a-Si₀.₇₇C₀.₁₅N₀.₀₈ (ρ = 2.484 g/cm³) by r2SCAN+rVV10 (remark: a learned potential made the glass) -> elastic modulus (E) 151.198 GPa, mean nearest-neighbour bond distance 2.162 Å, energy of formation ΔEf 0.096 eV per atom, pressure (p) -3.344 GPa
amorphous B32H28N25C15 at 1.753 g/cm³ by r2SCAN+rVV10 (remark: a learned potential made the glass) -> elastic modulus (E) 105.713 GPa, average atomic coordination 3.218, mean nearest-neighbour bond distance 1.487 Å, energy of formation ΔEf -0.534 eV per atom, pressure (p) 1.117 GPa
a-Si₀.₆₂H₀.₃₈ (ρ = 1.868 g/cm³) by r2SCAN+rVV10 (remark: a learned potential made the glass) -> elastic modulus (E) 58.774 GPa, average atomic coordination 3.974, mean nearest-neighbour bond distance 2.348 Å, energy of formation ΔEf 0.181 eV per atom, pressure (p) 0.614 GPa
a-C₃₉B₃₇N₂₄ (ρ = 2.550 g/cm³) by r2SCAN+rVV10 (remark: a learned potential made the glass) -> elastic modulus (E) 314.118 GPa, average atomic coordination 3.285, mean nearest-neighbour bond distance 1.501 Å, energy of formation ΔEf -0.155 eV per atom, pressure (p) 4.000 GPa